aqueous-phase Si–N bond cleavage by H2O, assisted by H3PO4, at the Si(NH2)2-NH linkage of the ring Si(NH2)2NH(SiH2NH)3 (cluster model of silicon nitride), 3 further explicit waters, etchant at 1 mol/L, associative path / ωB97M-V/SMD//B3LYP-D4 (remark: this method missed its lab check) / Gibbs energy of the seventh transition state relative to the separated reactants (H transfer, 25 °C): -16.2 kJ/mol / Gibbs energy of the seventh intermediate relative to the separated reactants (adduct, 25 °C): -23.1 kJ/mol / Gibbs energy of the eighth transition state relative to the separated reactants (Si-N breaks, 25 °C): -8.2 kJ/mol / Gibbs energy of the product complex relative to the separated reactants (25 °C): -78.3 kJ/mol